First-principles data

CaYPtCu (space group F4̄3m) by DFT-r2SCAN → volume-specific absorption cross-section σ_abs/V of a small sphere in H₂O (400–700 nm) 30 μm²/μm³, volume-specific absorption cross-section σ_abs/V of a small sphere in H₂O (700–1350 nm) 8.6 μm²/μm³